Simulation summary

Measurements on unstrained InS (β, orthorhombic, Pnnm) find a band gap of 2.07 eV (indirect). HSE gives InS in Pnnm (+3% uniaxial strain along [100], other dimensions held) a calculated electronic band gap of 2.67 eV.
r2SCAN+D3(BJ) gives Ga4Te2SeS in R3m a calculated density of 5.038 g/cc, a ⟨dNN⟩ of 2.480 angstrom, a cell parameter a of 3.883 angstrom, a c of 48.86 angstrom and a mean distance d_avg of the 4 nearest atoms from the Ga site of 2.508 angstrom.